compound & symmetry & system & functional & result & expt. \\
\hline
orthorhombic CsNiO$_{2}$ & No. 64 & - & r²SCAN+U & volumetric mass density 4.92 g cm⁻³ & - \\
cubic Cl$_{6}$CsGeRb & No. 216 & (211) slab & r²SCAN+rVV10 & γ$_{surf}$ 0.2 J m⁻² & - \\
hexagonal FIrLi$_{2}$ & No. 194 & - & r²SCAN+rVV10 & heat of formation -1.7 eV atom⁻¹ & - \\
CuAu-ordered CuInTe$_{2}$ & - & temperature: 300 & Boltzmann equation in the hybrid HSE06 & average κ$_{L}$ at 300 K (HSE06, BTE) 7.56 W/m-K; lattice thermal conductivity along the least conductive direction at 300 K (BTE, HSE06) 6.47 W/m-K; lattice thermal conductivity anisotropy ratio κ$_{max}$/κ$_{min}$ at 300 K (BTE, HSE06) 1.25; mean phonon Γ/ω (HSE06, 300 K) 1.5 %; proportion of lattice thermal conductivity due to interband phonon tunnelling at 300 K (Boltzmann transport, HSE06) 0.67 % & CuInTe2 (chalcopyrite, I-42d): thermal conductivity 4.9 W/(m K) (300 K) \\
monoclinic Cu$_{3}$O$_{8}$V$_{2}$ & No. 14 & - & r²SCAN+U, with HSE06's ε∞ & top of the phonon spectrum at Γ with the LO–TO correction applied 954 1/cm; greatest of the three principal refractive indices 2.21 & - \\
rhombohedral Al$_{3}$H$_{2}$LiO$_{6}$ & No. 160 & - & DFT-r2SCAN & bulk modulus B 153 GPa & - \\
rhombohedral HfReTaW$_{3}$ & No. 160 & - & DFT-PBEsol & volume 17 Å^3/atom & - \\
cubic perovskite BaO$_{3}$Ru & - & (211) slab & DFT-r2SCAN & γ$_{surf}$ 1.2 J m⁻² & - \\